{"compound": "NiCu3", "space_group": "Cmmm", "system": "+2.4% biaxial strain in the (100) plane", "method": "r²SCAN", "density of states N(E) averaged over approximately EF ± 0.2 eV [states/eV per atom]": 0.458, "Fermi velocity averaged over the Fermi surface [10⁵ m/s]": 5.438}
{"compound": "vanadium pentoxide (V2O5)", "space_group": "I4/mmm", "system": "at the lattice parameters of Ta2O5", "method": "GGA-PBEsol", "density of states N(E) averaged over approximately EF ± 0.2 eV [states/eV per atom]": 0.389}
{"compound": "TaMoC2", "space_group": "P4/mmm", "method": "SCAN", "density of states N(E) averaged over approximately EF ± 0.2 eV [states/eV per atom]": 0.450, "Fermi velocity averaged over the Fermi surface [10⁵ m/s]": 7.080}
{"compound": "ordered Pt2Ge0.5Si0.5", "space_group": "P-6m2", "system": "at 6 GPa", "method": "revPBE", "density of states N(E) averaged over approximately EF ± 0.2 eV [states/eV per atom]": 0.477}
{"compound": "CoCuSn2", "space_group": "P-6m2", "system": "uniaxially strained by -1% along [11-20]", "method": "GGA-PBE", "density of states N(E) averaged over approximately EF ± 0.2 eV [states/eV per atom]": 0.770, "E_strain [meV/atom]": 0.453, "uniaxial tensile stress (negative in compression) [GPa]": -0.671}
{"compound": "CsCuVN2", "space_group": "P-4m2", "method": "LDA", "density of states N(E) averaged over approximately EF ± 0.2 eV [states/eV per atom]": 0.476, "spin polarisation of the electronic states near the Fermi level [%]": -2.07}
{"compound": "NiCuIn3", "space_group": "P3m1", "method": "GGA-PBE", "density of states N(E) averaged over approximately EF ± 0.2 eV [states/eV per atom]": 0.266, "unscreened plasma energy averaged over polarisation directions [eV]": 5.438, "in-plane Drude plasma frequency [eV]": 5.791, "c-axis Drude plasma frequency [eV]": 4.654, "ρ0λ averaged over transport directions [10⁻¹⁶ Ω m²]": 15.77, "product of resistivity and electron mean free path in the ab plane [10⁻¹⁶ Ω m²]": 14.20}
{"compound": "MgPdF4", "space_group": "Cmmm", "system": "+1% biaxial strain in the (010) plane", "method": "GGA-PBE", "density of states N(E) averaged over approximately EF ± 0.2 eV [states/eV per atom]": 0.891, "E_strain [meV/atom]": 1.228, "direction-averaged in-plane stress σip (positive for tension) [GPa]": 1.704}
{"compound": "tantalum disulfide (TaS2)", "system": "ultrathin sheet, +1% in-plane biaxial strain", "method": "GGA-PBEsol", "density of states N(E) averaged over approximately EF ± 0.2 eV [states/eV per atom]": 0.541}
{"compound": "Sm2TiAlO6", "space_group": "R-3", "method": "GGA-PBE", "density of states N(E) averaged over approximately EF ± 0.2 eV [states/eV per atom]": 1.558, "spin polarisation of the electronic states near the Fermi level [%]": 100, "maximum local spin moment [Bohr magnetons]": 5.289}
{"compound": "CuAl4", "space_group": "Ccce", "method": "GGA-PBEsol", "density of states N(E) averaged over approximately EF ± 0.2 eV [states/eV per atom]": 0.347}
{"compound": "Sn3SSe5", "space_group": "P3m1", "system": "at the lattice parameters of Pt3SSe5", "method": "LDA", "density of states N(E) averaged over approximately EF ± 0.2 eV [states/eV per atom]": 0.274}
{"compound": "WCrB8", "space_group": "C2/m", "system": "-4.5% biaxial strain in the (100) plane, other dimensions held", "method": "LDA", "density of states N(E) averaged over approximately EF ± 0.2 eV [states/eV per atom]": 0.095}
{"compound": "TiZrC2", "space_group": "P4/nmm", "system": "on the lattice of HfZrC2", "method": "GGA-PBE", "remark": "doubtful", "density of states N(E) averaged over approximately EF ± 0.2 eV [states/eV per atom]": 0.158}
{"compound": "zirconium monoarsenide (ZrAs)", "space_group": "F-43m", "method": "WC", "density of states N(E) averaged over approximately EF ± 0.2 eV [states/eV per atom]": 0.688, "Fermi velocity averaged over the Fermi surface [10⁵ m/s]": 4.361, "energy relative to the P63/mmc phase [meV/atom]": 825.8}
{"compound": "Pd3Ag3Sn2", "space_group": "Pmm2", "system": "biaxially strained by -1.6% in the (100) plane", "method": "GGA-PBEsol", "density of states N(E) averaged over approximately EF ± 0.2 eV [states/eV per atom]": 0.389, "E_strain [meV/atom]": 5.091, "direction-averaged in-plane stress σip (positive for tension) [GPa]": -3.328}
{"compound": "RuNiTi2", "space_group": "P4/mmm", "system": "on the lattice of RuNiAl2", "method": "RPBE", "density of states N(E) averaged over approximately EF ± 0.2 eV [states/eV per atom]": 0.969, "Fermi velocity averaged over the Fermi surface [10⁵ m/s]": 3.050}
{"compound": "Al2Ru", "space_group": "Fm-3m", "system": "at the lattice parameters of Al2Cu", "method": "BLYP", "density of states N(E) averaged over approximately EF ± 0.2 eV [states/eV per atom]": 0.424, "Fermi velocity averaged over the Fermi surface [10⁵ m/s]": 7.492}
{"compound": "MnFeCo6", "space_group": "Fm-3m", "method": "PW91", "density of states N(E) averaged over approximately EF ± 0.2 eV [states/eV per atom]": 1.589, "spin polarisation of the electronic states near the Fermi level [%]": -16.59, "maximum local spin moment [Bohr magnetons]": 2.511}
{"compound": "CaOsS3", "space_group": "Pm-3m", "method": "BLYP", "density of states N(E) averaged over approximately EF ± 0.2 eV [states/eV per atom]": 0.880, "spin polarisation of the electronic states near the Fermi level [%]": 9.76, "maximum local spin moment [Bohr magnetons]": 1.153, "energy relative to the I4/mcm phase [meV/atom]": 305.2}
{"compound": "ordered PtGe0.4Si0.6", "space_group": "C2/m", "system": "at the lattice parameters of Co5Ge2Si3", "method": "LDA", "density of states N(E) averaged over approximately EF ± 0.2 eV [states/eV per atom]": 0.275}
{"compound": "Mn6AlGaC2", "space_group": "Fm-3m", "system": "uniaxially strained by +1.6% along [111]", "method": "r²SCAN", "density of states N(E) averaged over approximately EF ± 0.2 eV [states/eV per atom]": 0.622, "spin polarisation of the electronic states near the Fermi level [%]": -19.13, "maximum local spin moment [Bohr magnetons]": 2.943}
{"compound": "PbSiGe2", "space_group": "R3m", "method": "revPBE", "density of states N(E) averaged over approximately EF ± 0.2 eV [states/eV per atom]": 0.161, "Fermi velocity averaged over the Fermi surface [10⁵ m/s]": 6.081}
{"compound": "Ir4ZrGa3", "space_group": "Im-3m", "system": "at the lattice parameters of Ir4AlGa3", "method": "GGA-PBE", "density of states N(E) averaged over approximately EF ± 0.2 eV [states/eV per atom]": 0.597}
{"compound": "fcc silver", "method": "r²SCAN", "density of states N(E) averaged over approximately EF ± 0.2 eV [states/eV per atom]": 0.257, "Fermi velocity averaged over the Fermi surface [10⁵ m/s]": 14.74, "Voigt–Reuss–Hill shear modulus [GPa]": 29.60, "polycrystalline Young's modulus (Hill) [GPa]": 81.10, "elastic stiffness c11 [GPa]": 124.8, "elastic stiffness c12 [GPa]": 93.52, "expt.": "shear modulus 27 GPa, Young's modulus 76 GPa (fcc, 293 K), C11 124 GPa (single crystal, 300 K), C12 93.4 GPa (single crystal, 293 K)"}
{"compound": "PtSeTe", "space_group": "P3m1", "method": "PBE+D3(BJ)", "density of states N(E) averaged over approximately EF ± 0.2 eV [states/eV per atom]": 0.332, "Fermi velocity averaged over the Fermi surface [10⁵ m/s]": 5.393, "unscreened plasma energy averaged over polarisation directions [eV]": 4.021, "in-plane Drude plasma frequency [eV]": 4.204, "c-axis Drude plasma frequency [eV]": 3.628, "ρ0λ averaged over transport directions [10⁻¹⁶ Ω m²]": 19.76}
{"compound": "C15 LaIr2", "system": "uniaxially strained by +2.4% along [110]", "method": "GGA-PBEsol", "density of states N(E) averaged over approximately EF ± 0.2 eV [states/eV per atom]": 0.559, "E_strain [meV/atom]": 6.573, "uniaxial tensile stress (negative in compression) [GPa]": 4.625}
{"compound": "CoAg", "space_group": "R-3m", "method": "r²SCAN", "density of states N(E) averaged over approximately EF ± 0.2 eV [states/eV per atom]": 0.522, "Fermi velocity averaged over the Fermi surface [10⁵ m/s]": 5.496, "spin polarisation of the electronic states near the Fermi level [%]": -52.29, "maximum local spin moment [Bohr magnetons]": 2.019}
{"compound": "Mn3Fe2Ni5", "space_group": "P4/mmm", "method": "GGA-PBE", "density of states N(E) averaged over approximately EF ± 0.2 eV [states/eV per atom]": 0.946, "spin polarisation of the electronic states near the Fermi level [%]": -64.07, "maximum local spin moment [Bohr magnetons]": 3.470}
{"compound": "TaW", "space_group": "P4/nmm", "method": "LAK", "density of states N(E) averaged over approximately EF ± 0.2 eV [states/eV per atom]": 0.677, "Fermi velocity averaged over the Fermi surface [10⁵ m/s]": 6.090}
{"compound": "SrZn2Sb2", "space_group": "P-3m1", "system": "at 8 GPa", "method": "GGA-PBE", "remark": "doubtful", "density of states N(E) averaged over approximately EF ± 0.2 eV [states/eV per atom]": 0.046}
{"compound": "SrAu5", "space_group": "P6/mmm", "system": "-1.5% uniaxial strain along [0001]", "method": "WC", "density of states N(E) averaged over approximately EF ± 0.2 eV [states/eV per atom]": 0.385}